Calculated properties

Within DFT-HSE06, NaAg2 (Fd-3m) (r2SCAN structure) is found to have a product ρλ of resistivity and mean free path (constant mean free path) of 13.9 ×10⁻¹⁶ Ω m².
Within DFT-PBEsol, orthorhombic LuPdGa (Pnma, no. 62) (r2SCAN-optimized geometry with lattice parameters b < a < c) is found to have a product ρλ of resistivity and mean free path (constant mean free path, along a) of 10.7 ×10⁻¹⁶ Ω m², a product ρλ of resistivity and mean free path (constant mean free path, along b) of 12.2 ×10⁻¹⁶ Ω m², a product ρλ of resistivity and mean free path (constant mean free path, along c) of 22.3 ×10⁻¹⁶ Ω m² and a product ρλ of resistivity and mean free path (constant mean free path, from the conductivity's mean over directions) of 13.6 ×10⁻¹⁶ Ω m².